First-principles data

NH2-functionalized reconstructed α-cristobalite SiO2(101) after adsorbing 2.5 HCl per square nanometre, 1.63 nm² supercell by r2SCAN+rVV10 (remark: the surface is metastable, as it has a lower form) → mean Bader charge before modification of surface N bonded to 1 H of the added atoms -1.60 e, final-state mean Bader charge of surface nitrogen bonded to 1 added H -1.48 e
wurtzite GaN, In_Ga-H_i complex, net charge +1 e by DFT-r2SCAN → N Bader charge (one atom, 0.6 Å from the defect center) -1.60 e, average net Bader charge of 2 gallium atoms at a distance of 2.2 Å from the defect centre 1.60 e, Ga Bader charge (one atom, 2.3 Å from the defect center) 1.61 e, average net Bader charge of 3 nitrogen atoms at a distance of 3.0 Å from the defect centre -1.59 e, N Bader charge (one atom, 3.1 Å from the defect center) -1.62 e, average net Bader charge of 3 nitrogen atoms at a distance of 3.2 Å from the defect centre -1.61 e
β-Ga2O3 [C2/m], Fe_Ga defect, charge -1, spin 2, on the Ga site with 6 O at a mean 2.00 Å, about Cs symmetry, nucleus: Ga with 4 O at 1.81 to 1.87 Å, 3.34 Å from the atom with the most spin, mean of 2 alike by DFT-HSE06 (remark: the isotropic part lacks core polarization) → isotropic hyperfine parameter a(⁶⁹Ga) 9.01 MHz, Ga-69 dipolar hyperfine constant A_dip (A∥ = A_iso + 2A_dip) 0.60 MHz
monoclinic HfO2 [P2_1/c], Ca_Hf-F_O complex, -1 charge state, on the oxygen site with 3 hafnium neighbors between 2.04 and 2.14 Å by DFT-r2SCAN (remark: such values missed their lab check, which had only other elements; the frozen core may make Hf's shifts 10 to 20% too large) → defect-induced change in the 4f binding energy of one hafnium atom 2.7 Å from the center of the defect (initial-state model, relative to the perfect crystal) 0.02 eV, defect-induced change in the 4f binding energy of one hafnium atom 3.1 Å from the center of the defect (initial-state model, relative to the perfect crystal) 0.08 eV, defect-induced change in the 4f binding energy of one hafnium atom 3.3 Å from the center of the defect (initial-state model, relative to the perfect crystal) -0.42 eV, defect-induced change in the 4f binding energy of one hafnium atom 3.4 Å from the center of the defect (initial-state model, relative to the perfect crystal) -0.41 eV
interstitial O near SiO2 on Si-strained Si0.5Ge0.5(001), 0.1 Å into the Si0.5Ge0.5 from interface 1, bonded to 2 Si at charge 0, bonded to 2 Si at charge -2, Fermi level at the VBM of Si0.5Ge0.5, against O2 molecules by DFT-HSE06 (remark: one site in one model; not checked against measurements) → formation energy for a defect charge of 0 -3.88 eV
wurtzite ZnO, Ga_Zn-N_O complex, charge +1, spin 1/2, about Cs symmetry, nucleus: Zn with 3 O at 1.96 to 1.99 Å and 1 N at 2.00 Å, 2.0 Å from the atom with the most spin, mean of 2 alike by DD-PBE0 on HSE06 geometries → ⁶⁷Zn quadrupolar coupling constant C_Q 7.96 MHz, site spin magnetisation (Voronoi-cell integration) 0.019 electrons
orthorhombic Si2N2O [Cmc2_1], Cr_Si defect, charge +1, spin 1/2, about C1 symmetry, nucleus: Si with 1 O at 1.61 Å and 3 N at 1.71 to 1.76 Å, 3.07 Å from the atom with the most spin by DD-PBE0 on HSE06 geometries (remark: the isotropic part lacks core polarization) → isotropic ²⁹Si hyperfine parameter A_iso -11.9 MHz, b(²⁹Si) (A∥ = a + 2b) -0.96 MHz
bare Ge(100), with buckled dimers (p(2×2)), surface Ge atom (bonded to 3 Ge, and to Si of the adsorbate; 0.4 Å below the adsorbate-free surface's top heavy atom) beside intact adsorbed Si2Cl6, coverage 0.78 per nm² by r2SCAN ΔSCF on r2SCAN+rVV10 geometries (remark: its lab check passed, but had no case like this; a 3p hole stands in for the 3d one; at best metastable, as a reacted form is lower) → Ge 3d5/2 BE (vs. E_vac of the adsorbate-free surface, one-point calibration to experiment) 33.82 eV, Ge 3d5/2 core-level shift with respect to the substrate line 0.02 eV, Ge 3d5/2 XPS shift due to initial-state effects, measured from the substrate's own peak -0.02 eV, final-state contribution to the Ge 3d5/2 core-level shift relative to the substrate peak 0.04 eV
amorphous mixed oxide of indium, gallium and zinc in the atomic proportions 3:1:2, Zn atom (bonded to 4 O; 1.83 Å from the defect) at an O vacancy (charge +2; the missing O was bonded to 1 In, 1 Ga and 1 Zn; nearest metals Zn at 1.8 Å, Ga at 2.0 Å, In at 2.6 Å, In at 3.3 Å and In at 3.4 Å) by DFT-r2SCAN (remark: not checked against measurements; a learned potential made the glass; the structure isn't a minimum in HSE06; without the cell's charged background, about 0.2 eV higher per unit of positive charge; with the core hole its sign may differ) → Zn 1s BE shift (initial state only) vs. mean Zn BE of the defect-free film -0.15 eV, ΔE_B(Zn 1s, initial state) with respect to the same site in the defect-free cell -0.04 eV
the reaction CH2C(CH2)NCHC* → CH2C(CH2)N* + CHC* on Si-terminated NiSi2(111) precovered with 15.6 Si per nm², 1.15 nm² cell by RPBE//rev-vdW-DF2 (remark: the barrier may be too high, as the path starts above the reactants' lowest state; the surface itself rearranges) → coverage-induced shift of the transition-state energy from its clean-surface value, both relative to the gas phase 0.52 eV
tetragonal MgZnSe2 [P-4m2], Rh_Mg defect, atomically ordered alloy, growth limit most favourable to defect formation, rhodium and magnesium chemical potentials of -0.05 and -2.11 eV, respectively, measured from the elements by r2SCAN+rVV10 with HSE06 band edges (remark: not checked against measurements) → defect formation energy of the +2 charge state for E_F at the valence band edge 0.61 eV, defect formation energy of the +1 charge state for E_F at the valence band edge 0.91 eV, defect formation energy of the 0 charge state for E_F at the valence band edge 1.71 eV, defect formation energy of the -1 charge state for E_F at the valence band edge 4.03 eV, defect formation energy of the -2 charge state for E_F at the valence band edge 7.25 eV, defect formation enthalpy with the Fermi energy at midgap 1.71 eV
Ho-doped, O-deficient tetragonal HfO2 (P42/nmc) with Ho on 18.8% of cation sites and compensating vacancies on 4.69% of O sites, fully relaxed, single Hf26Ho6O61 SQS by r2SCAN+rVV10 (remark: not checked against measurements; the tetragonal cell is distorted, and is tetragonal only on average; nearer to cubic than to tetragonal) → mean optical dielectric constant 4.61